Calculated properties

compound & space group & functional & remark & ΔE_mix vs. R-3m K3Ag3Bi2 and R-3m K3Ag3P2 [meV atom⁻¹] \\
\hline
rhombohedral K3Ag3BiP & R3m & PBEsol+SOC & doubtful: it includes the strain energy of another functional's geometry & 18.29 \\